Calculated properties

ωB97X-D3(BJ) gives the gas-phase abstraction BBr3 + CH3 → BBr2 + CH3Br a newly formed C–Br bond distance in product 2 of 1.93 Å, a second-product Mayer bond order for the newly created C–Br bond of 1.00 and a charge on the carbon centre in the second product by Hirshfeld partitioning of -0.10 e.
ωB97X-D3(BJ) gives gaseous CBr⁻ (triplet, anion of: bromomethylidyne radical) a C–Br interatomic distance of 2.042 Å.